Co5Pt4 (space group I4/mmm, No. 139)
functional: DFT-r2SCAN
magnetic moment: 1.27 μB/atom

alpha-TeVO4 (space group P21/c)
functional: DFT-r2SCAN
magnetic moment: 0.17 μB/atom

NpNi2Si2 (space group I4/mmm, No. 139)
functional: rMS-RPBEl
magnetic moment: 0.00 μB/atom

ZrTa2VS8 (space group P2/m)
functional: HSE03
magnetic moment: 0.14 μB/atom

CsVCl3 (space group P6_3/mmc, No. 194)
functional: DFT-r2SCAN
remark: doubtful: the run may have ended in a false, metastable or unconverged electronic or spin state
magnetic moment: 0.45 μB/atom

NaFeSb2O6 (space group R3, No. 146)
functional: DFT-r2SCAN
remark: not the ground state
magnetic moment: 0.50 μB/atom

LiFeO3 (space group R-3, No. 148)
functional: SOGGA
magnetic moment: 0.00 μB/atom

PuNTe (space group P4/nmm, No. 129), +3% biaxial strain in the (001) plane
functional: DFT-HSE06
magnetic moment: 1.14 μB/atom

Ru6Cu2IrCo6 (space group Cm), -1.6% uniaxial strain along [001]
functional: DFT-HSE06
remark: not the ground state
magnetic moment: 1.43 μB/atom

Np3Se4 (space group I-43d, No. 220), +1.2% uniaxial strain along [001]
functional: DFT-PBEsol
magnetic moment: 1.86 μB/atom

SrRuO3 (space group Imma, No. 74), -1% biaxial strain in the (010) plane
functional: DFT-r2SCAN
magnetic moment: 0.40 μB/atom
expt.: unstrained SrRuO3 (orthorhombic perovskite, Pnma): saturation moment per atom = 0.28 μB

Fe5Si (space group P-62m, No. 189), +1% biaxial strain in the (0001) plane
functional: PBEsol+SOC
magnetic moment: 0.72 μB/atom